Calculated properties

Task: estimate the r2SCAN+rVV10 result for a neutral Ga atom on Si's site in clean Si(001)-2×1, strained by −3.0% in its plane (2.22 nm² cell).
Answer: bond-averaged d(Ga–host) for Ga in the surface atomic layer 2.36 Å, average Ga–host bond length for Ga in the second atomic layer 2.44 Å, mean gallium–host bond length in the third atomic layer between the dimer rows 2.40 Å, average Ga–host bond length, third atomic layer, beneath a dimer row 2.60 Å, mean nearest-neighbour Ga–host distance in the fourth atomic layer, between dimer rows 2.38 Å and mean Ga–host bond length in the fourth atomic layer (under a dimer row) 2.39 Å